{"compound": "ScIrRh6", "space_group": "Fm-3m", "system": "Zr substituting for Sc, 1 in 4", "method": "DFT-PBEsol", "ΔE_sub [eV]": 0.01}
{"compound": "Cu3 Si1 Ti2 (10-10)", "space_group": "P6_3/mmc", "system": "12.6 Å film", "method": "HSEsol", "remark": "doubtful: it includes the strain energy of another functional's geometry", "surface energy per unit area [J m-2]": 2.09}
{"compound": "Mo2 N4 Ta1 W1", "space_group": "C2", "system": "neutral antisite Ta on the Mo sublattice (Ta_Mo) (site 2 of 2), 24-atom cell", "method": "mBEEF", "D(E) averaged from about 0.4 eV below to about 0.4 eV above EF [states/eV per atom]": 0.467}
{"compound": "Ag7 Al1", "space_group": "P-1", "system": "neutral N interstitial (N_i), 24-atom cell, Ag-rich", "method": "hybrid DFT (HSE06)", "remark": "doubtful: it includes the strain energy of another functional's geometry", "defect formation energy [eV]": 2.35}
{"compound": "CdSnO3", "space_group": "R32", "system": "Ag substituting for Cd, 1 in 6", "method": "DFT (LDA)", "cell spin magnetic moment [μB]": 1.04, "highest spin magnetic moment among all atomic sites [μB]": 0.360}
{"compound": "Al7 Si1 Sr2", "space_group": "P-4m2", "system": "neutral native Sr interstitial (Sr_i), 40-atom cell", "method": "DFT (LDA)", "D(E) averaged from about 0.4 eV below to about 0.4 eV above EF [states/eV per atom]": 0.359}
{"compound": "Ag1 Sc1 Sn1 (11-20)", "space_group": "P-6m2", "system": "9.3 Å film", "method": "WC", "work function φ [eV]": 4.30}
{"compound": "ordered GaP0.5As0.25Sb0.25", "space_group": "P222_1", "system": "Si incorporated on the As sublattice (Si_As), 1 in 4", "method": "TM", "remark": "doubtful: it includes the strain energy of another functional's geometry", "ΔE_sub [eV]": 1.32}
{"compound": "Nb1 O5 V1 (010)", "space_group": "P2_1/m", "system": "3.7 Å film", "method": "DFT (r2SCAN)", "IP [eV]": 7.31}
{"compound": "Cr2 S5 Te1 Ti1", "space_group": "Cm", "method": "hybrid DFT (HSE06)", "highest spin magnetic moment among all atomic sites [μB]": 2.858}
{"compound": "Ga1 In2 N1 Sb2 (11-20)", "space_group": "P3m1", "system": "4.1 Å film", "method": "sX-LDA", "calculated VBM–CBM gap [eV]": 1.70}
{"compound": "Ge3 U1 (111)", "space_group": "Pm-3m", "system": "4.8 Å film", "method": "LDA+SOC", "D(E) averaged from about 0.2 eV below to about 0.2 eV above EF [states/eV per atom]": 2.523}
{"compound": "Al1 Ge1 La1", "space_group": "P-6m2", "system": "neutral vacant La site (Va_La), 24-atom cell", "method": "rev-vdW-DF2", "D(E) averaged from about 0.4 eV below to about 0.4 eV above EF [states/eV per atom]": 0.403}
{"compound": "ordered In0.5Ga0.5P", "space_group": "P1", "system": "Si incorporated on the Ga sublattice (Si_Ga) (site 2 of 2), 1 in 8", "method": "hybrid DFT (HSE06)", "calculated largest energy gap near the Fermi level [eV]": 1.688, "calculated highest occupied to lowest unoccupied eigenvalue gap [eV]": 0.000, "observed": "undoped In0.5Ga0.5P (phase not stated): band gap 1.8 eV"}
{"compound": "Hf1 S6 V1 Zr1", "space_group": "R3", "method": "PBEsol+DMFT", "largest persistent d-electron local moment in the paramagnet [μB]": 1.069, "largest instantaneous d-shell magnetic moment [μB]": 1.905}
{"compound": "NbNi", "space_group": "P4/mmm", "system": "(110) surface, 9.6 Å film", "method": "DFT (LDA)", "remark": "doubtful: it includes the strain energy of another functional's geometry", "surface energy per unit area [J m-2]": 2.61}
{"compound": "Bi3 Nb1 O7", "space_group": "C222_1", "system": "neutral vacant Nb site (Va_Nb), 44-atom cell, from the pure elements", "method": "hybrid DFT (HSE06)", "remark": "doubtful: it includes the strain energy of another functional's geometry", "defect formation energy [eV]": 13.45}
{"compound": "ordered Ta0.375Nb0.625P", "space_group": "Cm", "system": "neutral antisite P on the Nb sublattice (P_Nb) (site 2 of 5), 32-atom cell, from the pure elements", "method": "hybrid DFT (HSE06)", "remark": "doubtful: it includes the strain energy of another functional's geometry", "defect formation energy [eV]": 5.09}
{"compound": "AgIn2AsS2", "space_group": "I-4m2", "system": "Se substituting for As, 1 in 5", "method": "SevenNet-l3i5 (machine-learned potential)", "ΔE_sub [eV]": -0.40}
{"compound": "SrI2", "space_group": "Pbca", "method": "B1WC", "calculated largest energy gap near the Fermi level [eV]": 4.799, "calculated highest occupied to lowest unoccupied eigenvalue gap [eV]": 4.799}
{"compound": "Al1 Au2 Pd2 (110)", "space_group": "I4/mmm", "system": "8.2 Å film", "method": "r2SCAN+SOC", "remark": "doubtful: it includes the strain energy of another functional's geometry", "surface energy per unit area [J m-2]": 1.33}
{"compound": "ScGeSe3", "space_group": "Cmc21", "system": "sheet, 1 layer", "method": "HSEsol", "D(E) averaged from about 0.2 eV below to about 0.2 eV above EF [states/eV per atom]": 0.189}
{"compound": "Be1 I4 Zn1", "space_group": "I222", "system": "Cu incorporated on the Zn sublattice (Cu_Zn), 1 in 8", "method": "DD-RSH-CAM", "remark": "doubtful", "calculated largest energy gap near the Fermi level [eV]": 4.756}
{"compound": "Ni1 Zn13 (100)", "space_group": "C2/m", "system": "10.4 Å film", "method": "PET-OMat-S (machine-learned potential)", "surface energy per unit area [J m-2]": 0.79}
{"compound": "C1 N3 Nb3 Ti1", "space_group": "R3m", "method": "r2SCAN+SOC", "D(E) averaged from about 0.2 eV below to about 0.2 eV above EF [states/eV per atom]": 0.334}
{"compound": "tetragonal Pt3Al", "space_group": "P4/mbm", "system": "Mn incorporated on the Al sublattice (Mn_Al), 1 in 8", "method": "DFT-PBEsol", "D(E) averaged from about 0.4 eV below to about 0.4 eV above EF [states/eV per atom]": 0.602, "spin polarisation in the vicinity of the Fermi level [%]": 9.90, "cell spin magnetic moment [μB]": 4.526, "highest spin magnetic moment among all atomic sites [μB]": 3.759}
{"compound": "Be1 Cl3 Tl1 (110)", "space_group": "C2/m", "system": "13.6 Å film", "method": "DFT (r2SCAN)", "surface energy per unit area [J m-2]": 0.13}
{"compound": "CePdAl3", "space_group": "I4mm", "system": "neutral Al-on-Ce antisite, 25-atom cell", "method": "DFT-PBEsol", "remark": "doubtful: the average over energy may be far from the value at the Fermi level itself, and can even change the other way", "D(E) averaged from about 0.4 eV below to about 0.4 eV above EF [states/eV per atom]": 1.928, "spin polarisation in the vicinity of the Fermi level [%]": 22.23}
{"compound": "Au1 Ca2 Pd1", "space_group": "P2_1/m", "method": "SevenNet-0 (machine-learned potential)", "minimum optical phonon frequency ω_min at the Γ point (imaginary modes negative) [cm^-1]": 45.67}
{"compound": "Nb3 Si2 (100)", "space_group": "P4/mbm", "system": "6.7 Å film", "method": "optB88-vdW", "D(E) averaged from about 0.2 eV below to about 0.2 eV above EF [states/eV per atom]": 1.058}
{"compound": "Ag2 Al5 Ni1 (11-20)", "space_group": "R3m", "system": "7.1 Å film", "method": "HSE12", "remark": "doubtful: it includes the strain energy of another functional's geometry", "surface energy per unit area [J m-2]": 1.06}
{"compound": "Ir2 Si2 U1 (100)", "space_group": "P4/nmm", "system": "4.1 Å film", "method": "DFT (r2SCAN)", "remark": "not the ground state; doubtful", "work function φ [eV]": 3.46}